Simulation summary

Compound	Space group	Case	Functional	Remark	Result
tetragonal Ba2MnMoO6	I4/mmm, tetragonal	-	LDA	not the ground state	net moment 0.44 μB per atom
Sn4SeTe3	C2/m	-	LDA	-	volume 29.6 Å³ per atom
Au3As	Pm-3m	-	PBE+D3	-	bulk modulus 133 GPa
orthorhombic TiW2	Fmmm, orthorhombic	-	EAM (force field)	-	volume 16.4 Å³ per atom
orthorhombic EuGa2Te4	Cccm, orthorhombic	-	PBE+U	-	net moment 0.00 μB per atom
monoclinic ordered W0.6Mo0.4	C2/m, monoclinic	+1.6% biaxial strain in (001), no Poisson relaxation	PBEsol	-	density of states within about 0.2 eV of the Fermi level 0.534 states/eV per atom; energy relative to the unstrained cell 16.68 meV/atom; mean in-plane stress, positive in tension 10.52 GPa
trigonal MgI2O6	P3, trigonal	(0001)-plane biaxial strain: +1.6%	PBE+D3(BJ)	-	volume 14.3 Å³ per atom
cubic Pd2NiAg	F-43m, cubic	under 10 GPa pressure	PBE	-	lattice constant a 6.095 Å; density 11.13 g/cm³; mean distance to the nearest neighbour 2.639 Å; mean distance from the Pd site to its 8 nearest neighbours 2.639 Å